DFT results

Lu₃SnC in #221, r²SCAN geometry
functional: r2SCAN meta-GGA
mean Fermi velocity: 5.00 ×10⁵ m/s

NbNiAs₂ in #62, r2SCAN-optimized geometry with lattice parameters b < a < c
functional: HSE06 hybrid DFT
mean Fermi velocity: 4.66 ×10⁵ m/s

SrIrGe₃ in #107, r²SCAN geometry
functional: DFT (PBEsol)
mean Fermi velocity: 6.48 ×10⁵ m/s

K6ZnBi5 in Pmmn, r2SCAN structure, axes a < c < b
functional: DFT (PBEsol)
remark: without dispersion, so weakly bound layers or chains may lie too far apart; its Fermi surface is small, so slight doping could change this greatly
mean Fermi velocity: 3.45 ×10⁵ m/s

HfOsSi in #46, structure optimized with r2SCAN, axes chosen so that b > a > c
functional: HSE06 hybrid DFT
mean Fermi velocity: 4.60 ×10⁵ m/s

CaAu₂Si₂ in #139, r²SCAN geometry
functional: HSE06 hybrid DFT
mean Fermi velocity: 11.0 ×10⁵ m/s

YGe₃ in #63, structure optimized with r2SCAN, axes chosen so that b > a > c
functional: r2SCAN meta-GGA
mean Fermi velocity: 9.13 ×10⁵ m/s

Pt₂CuIn in #123, r²SCAN geometry
functional: DFT (PBEsol)
mean Fermi velocity: 7.88 ×10⁵ m/s

YPdGe in Imm2, r2SCAN structure, axes a < c < b
functional: DFT (PBEsol)
mean Fermi velocity: 4.54 ×10⁵ m/s

Ru₂B₃ in #194, r²SCAN geometry
functional: HSE06 hybrid DFT
mean Fermi velocity: 8.58 ×10⁵ m/s

CaPt₂ in #194, r²SCAN geometry
functional: r2SCAN meta-GGA
mean Fermi velocity: 4.16 ×10⁵ m/s

LaNiGa₂ in #65, r²SCAN meta-GGA geometry, axes labelled b, c, a from longest to shortest
functional: r2SCAN meta-GGA
mean Fermi velocity: 4.58 ×10⁵ m/s